[HSE06] Ir8Ag5Rh (space group Amm2) (remark: doubtful: it includes the strain energy of another functional's geometry): mixing enthalpy with respect to I4/mmm Ir₄Rh₃ and I4/mmm Ir₄Ag₃ = 81.33 meV per atom